Crystal & Symmetry & Method & Remark & Result \\
\hline
CsRbAgP & P21/m & TASK & doubtful & effective mass of electrons 0.47 m0 \\
Li3NbO4 & No. 13 & GGA-PBEsol & without LO-TO splitting & highest Γ-point phonon frequency 781 cm-1 \\